{"compound": "a-InGaZnO (In:Ga:Zn = 4:1:1)", "system": "In atom (bonded to 6 O at 2.10 to 2.28 Å), undefected host, quenched structure no. 4", "method": "HSE06 on r2SCAN geometries", "remark": "such values missed their lab check, which had only other elements; a learned potential made the glass", "quadrupole coupling C_Q of ¹¹⁵In [MHz]": -203}